Pt5SnP (P4/mmm, tetragonal), (112) face
functional: RPBE
energy of adsorption of CO (GGA-RPBE): -1.57 eV

PuPd2 (I4/mmm), (001) surface
functional: RPBE
remark: relaxed again to a volume 10% larger than its try's
energy of adsorption of CO (GGA-RPBE): -1.16 eV

NpAuPb (F-43m, cubic), (111) face
functional: RPBE
energy of adsorption of CO (GGA-RPBE): -1.10 eV

AcMg2Pd2 (I4/mmm, tetragonal), (103) face
functional: RPBE
energy of adsorption of CO (GGA-RPBE): -0.74 eV